We ran DFT (LDA) on B2S3 [Cmc21] (+0.5% uniaxial strain along [100]) and found that its energy relative to the unstrained cell is 0.166 meV/atom and its uniaxial stress, positive in tension is 0.881 GPa. When Ge3Si2 [R-3m] (+3% biaxial strain in the (0001) plane) is calculated with DFT-PBEsol, the energy relative to the unstrained cell is 21.34 meV/atom and the mean in-plane stress, positive in tension is 4.959 GPa. When full-Heusler NbFe2Al [Fm-3m] (+2% biaxial strain in the (110) plane, other dimensions held) is calculated with DFT (LDA), the energy relative to the unstrained cell is 16.15 meV/atom and the mean in-plane stress, positive in tension is 10.47 GPa. We ran AM05 on Na3WO3F3 [R3] (under uniaxial strain of -1.2% in the [0001] direction) and found that its energy relative to the unstrained cell is 0.323 meV/atom and its uniaxial stress, positive in tension is -0.623 GPa. When ordered In0.75Al0.25P0.75Sb0.25 [R3m] (+2.25% shear, axes [0001] and [11-20]) is calculated with DFT-PBEsol, the energy relative to the unstrained cell is 1.021 meV/atom and the shear stress is 0.561 GPa. When Cs4TlCl5 [I4] (under uniaxial strain of -1.2% in the [100] direction) is calculated with DFT-r2SCAN, the energy relative to the unstrained cell is 0.356 meV/atom and the uniaxial stress, positive in tension is -0.229 GPa. When Cs3TlF4 [R3m] (+2% (0001) biaxial strain) is calculated with optB88-vdW, the energy relative to the unstrained cell is 1.939 meV/atom and the mean in-plane stress, positive in tension is 0.625 GPa. We ran DFT-PBEsol on B3 zinc oxide (-2.4% [110] uniaxial strain, lateral dimensions fixed) and found that its energy relative to the unstrained cell is 5.831 meV/atom and its uniaxial stress, positive in tension is -5.288 GPa. We ran SOGGA on Ga2AlBN4 [P-42m] (under biaxial strain of +1.5% in the (001) plane, other dimensions fixed) and found that its energy relative to the unstrained cell is 6.529 meV/atom and its mean in-plane stress, positive in tension is 7.358 GPa. We ran SevenNet-0 (machine-learned potential) on Ti3Mo2Si2C7 [R3m] (-0.75% (0001) biaxial strain) and found that its energy relative to the unstrained cell is 0.850 meV/atom and its mean in-plane stress, positive in tension is -1.499 GPa. When Pt2SSe [P-4m2] (-3% uniaxial strain along [110]) is calculated with SG4, the energy relative to the unstrained cell is 1.630 meV/atom and the uniaxial stress, positive in tension is -0.846 GPa. When Ni2In3 [P-3m1] (+2% (11-20) biaxial strain) is calculated with DFT-r2SCAN (remark: doubtful), the energy relative to the unstrained cell is 7.874 meV/atom. When ordered Si0.5Ge0.5 [P-6m2] (+3.6% shear, axes [0001] and [11-20]) is calculated with DFT (LDA), the energy relative to the unstrained cell is 4.094 meV/atom and the shear stress is 1.753 GPa. When InAl2N3 [Imm2] (+3.6% (001) biaxial strain) is calculated with DFT-PBEsol, the energy relative to the unstrained cell is 19.41 meV/atom and the mean in-plane stress, positive in tension is 6.989 GPa. When ordered Ga0.5Al0.5As [P3m1] (+1% (0001) biaxial strain) is calculated with GFN1-xTB (tight binding), the energy relative to the unstrained cell is 1.876 meV/atom and the mean in-plane stress, positive in tension is 1.282 GPa. We ran r2SCAN+D3(BJ)-ATM on ordered Sb2S1.5Se0.5Te [R3m] (+5.4% shear, axes [11-20] and [1-100]) and found that its energy relative to the unstrained cell is 5.901 meV/atom and its shear stress is 1.266 GPa. When PTO [P21/m] (+1.5% (100) biaxial strain) is calculated with DFT-PBEsol, the energy relative to the unstrained cell is 1.578 meV/atom and the mean in-plane stress, positive in tension is 1.126 GPa. We ran DFT-PBEsol on rutile SnO2 [P42/mnm] (-4.5% uniaxial strain along [110], other dimensions held) and found that its energy relative to the unstrained cell is 34.46 meV/atom and its uniaxial stress, positive in tension is -20.73 GPa. When tetragonal SRO [I4/mcm] (under uniaxial strain of +1% in the [001] direction) is calculated with MACE-MPA-0 (machine-learned potential), the energy relative to the unstrained cell is 0.504 meV/atom and the uniaxial stress, positive in tension is 1.223 GPa. When AuAlS2 [C2/c] (-0.75% biaxial strain in the (001) plane) is calculated with PBEsol+D3, the energy relative to the unstrained cell is 0.917 meV/atom and the mean in-plane stress, positive in tension is -1.003 GPa. When ordered Ga0.25Al0.75P0.5Sb0.5 [P-4m2] (+2% [001] uniaxial strain, lateral dimensions fixed) is calculated with DFT-r2SCAN, the energy relative to the unstrained cell is 3.116 meV/atom and the uniaxial stress, positive in tension is 2.023 GPa. When K3AlP2 [Ibam] (+1.6% (001) biaxial strain) is calculated with DFT-PBEsol, the energy relative to the unstrained cell is 2.032 meV/atom and the mean in-plane stress, positive in tension is 0.699 GPa. We ran DFT-r2SCAN on Mg3Zn4S5Se2 [R3m] (+2.4% shear strain between [0001] and [11-20]) and found that its energy relative to the unstrained cell is 0.763 meV/atom and its shear stress is 0.466 GPa. When zinc metavanadate [Amm2] (+2% (001) biaxial strain) is calculated with DFT-PBEsol, the energy relative to the unstrained cell is 5.790 meV/atom and the mean in-plane stress, positive in tension is 3.124 GPa.